Q: What does DD-PBE0 on HSE06 geometries give for hafnium-site lanthanum (La_{Hf}) in ferroelectric orthorhombic hafnium oxide (charge 0, spin 1/2, about C1 symmetry, nucleus: Hf with 7 O at 2.04 to 2.25 Å, 3.13 Å from the atom with the most spin) (remark: a lower, rearranged state exists; the electron may be partly the host's own; the isotropic part lacks core polarization)?
A: The ¹⁷⁷Hf isotropic hyperfine parameter a_iso is -6.58 MHz and the axial part (A∥ − A_iso)/2 of the ¹⁷⁷Hf hyperfine tensor is -0.29 MHz.